Calculated properties

## H-terminated Si(110), reaction SiHCl3(g) + H* → SiHCl2* + HCl(g) (exchange with a surface group; the two bonds swap partners) at a surface Si atom, 1.25 nm² cell
transition-state theory on ωB97M-V//r2SCAN+rVV10 with a CCSD(T) cluster correction results
remark: not checked against measurements
log10 of the surface reaction rate constant in s⁻¹, starting from the adsorbed state, at 800 °C: -0.3